Calculated properties

When Pd incorporated on the Au sublattice (site 2 of 3) in trigonal Sn6CuAu5 in P-3m1, No. 164 (20% Pd substitution) is calculated with DFT (PBEsol), the average DOS within approximately ±0.4 eV of the Fermi level is 0.365 states/eV per atom. We ran PBE+D3(BJ) on a sheet of BiSbSeTe2 in C2/m (2 layers) and found that its electron affinity is 4.47 eV. When the (110) orthorhombic NaGe2N3 surface in Cmc21, No. 36 (15.1 Å thick film) is calculated with HSE06@PBE, the calculated energy gap is 3.20 eV. When tetragonal BiPd4Li2AsO8 in P4mm, No. 99 is calculated with DFT (PBE), the mean atomic volume is 13.2 Å^3/atom. We ran hybrid DFT (HSE06) on chalcopyrite beryllium silicon nitride and found that its calculated minimum direct energy gap is 4.836 eV. We ran BLYP on the (11-20) rhombohedral BiNbLi2O6 surface in R-3, No. 148 (5.2 Å thick film) and found that its calculated minimum direct energy gap is 1.187 eV. We ran DFT (PBE) on Ge on a lattice site in tetragonal indium metal in I4/mmm, No. 139 (substitution level 1/27) (remark: doubtful: it includes the strain energy of another functional's geometry) and found that its ΔE_sub is 0.47 eV. When the (100) tetragonal Ga3P2As surface in I-4m2, No. 119 (5.8 Å thick film) is calculated with DFT (PBE) (remark: doubtful: it includes the strain energy of another functional's geometry), the surface energy γ is 0.70 J/m². When the (11-20) rhombohedral AlGa2In2P5 surface in R3m, No. 160 (7.9 Å thick film) is calculated with DFT (PBEsol), the surface energy γ is 0.74 J/m². We ran HSE06@PBE on the (010) monoclinic ordered Sr0.25Ca0.75O surface in C2/m, No. 12 (5.2 Å thick film) and found that its calculated energy gap is 2.78 eV. When CuAu-ordered In0.5Ga0.5Sb is calculated with DFT (PBEsol), the energy of mixing ΔE_mix (reference states: InSb and GaSb, both in space group F-43m) is 15.06 meV atom⁻¹. We ran DFT (PBE) on monoclinic ordered Ge0.5Si0.5O2 in C2, No. 5 and found that its calculated energy gap is 3.83 eV. We ran DFT (PBEsol) on orthorhombic IrWO4 in Cmmm, No. 65 and found that its a-axis lattice constant is 6.540 Å, its unit-cell parameter b is 6.687 Å and its lattice parameter c is 3.016 Å. When a (111) film of Ir2P (about 10 Å thick, with Ru for the outermost Ir) is calculated with DFT (PBE), the average DOS within approximately ±0.2 eV of the Fermi level is 0.817 states/eV per atom. When Sr4Te3S in Pm-3m is calculated with DFT (r2SCAN), the ΔH_f is -2.08 eV per atom. When N incorporated on the C sublattice in hexagonal AlNbTiC in P-6m2, No. 187 (12.5% N substitution) is calculated with DFT (r2SCAN), the average DOS within approximately ±0.4 eV of the Fermi level is 0.341 states/eV per atom. We ran DFT (PBEsol) on monoclinic ordered Ge0.75Si0.25 in C2/m, No. 12 and found that its ΔH_f is 0.01 eV per atom. When neutral B in an interstitial position in monoclinic niobium diphosphide in C2/m, No. 12 (P-rich limit, 36-atom supercell) is calculated with SevenNet-l3i5 (machine-learned potential), the E_f is 0.84 eV. When a neutral H monovacancy in hexagonal Cu2ThH2 in P6/mmm, No. 191 (vs. pure elements, 30 atoms/cell) is calculated with SevenNet-l3i5 (machine-learned potential), the E_f is 0.43 eV. We ran DFT (r2SCAN) on a neutral Cu monovacancy in tetragonal AlCuPt2 in P4/mmm, No. 123 (vs. pure elements, 32 atoms/cell) (remark: doubtful: it includes the strain energy of another functional's geometry) and found that its E_f is 1.36 eV. When Sn substituting for In in In2SbAs in P-4m2 (1 in 16) is calculated with DFT (PBEsol) (remark: doubtful), the ΔE_sub is 0.35 eV. We ran DFT (PBEsol) on a neutral Al-on-Cu antisite (next to 4 Al, 3 Cu, 1 Pd and 2 Sn) in PdCu4Al4Sn in Cm (30-atom cell) and found that its average DOS within approximately ±0.4 eV of the Fermi level is 0.255 states/eV per atom. We ran DFT (r2SCAN) on the (010) orthorhombic NbTa2P3 surface in Amm2, No. 38 (9.9 Å thick film) (remark: doubtful: the cells may differ in a second way, such as a distortion that only some of them made, so their differences needn't come from the stated change) and found that its work function is 4.22 eV. When triclinic PdNiPt2Fe2 in P1, No. 1 is calculated with EAM (force field), the aggregate shear-wave velocity V_S is 1.943 km/s and the Debye temperature from elastic wave velocities is 278.5 K.